| crystal | system | method | remark | Ta 6s character of the added electron's orbital in the geometry-optimised anion [%] | Ta 5d character of the added electron's orbital in the geometry-optimised anion [%] | share of the attached electron's orbital in the relaxed anion not accounted for by the isolated atoms' occupied shells [%] | √⟨r²⟩ of the excess-electron orbital at the anion's equilibrium structure [Å] |
|---|---|---|---|---|---|---|---|
| gaseous TaEtCl | name: chloro(ethyl)tantalum | ωB97M-V//ωB97X-D3(BJ) | a ground state's spin is unsure | 57 | 34 | 6 | 2.2 |
| gaseous TaHF | name: fluorohydridotantalum | ωB97M-V//ωB97X-D3(BJ) | - | 59 | 30 | 8 | 2.2 |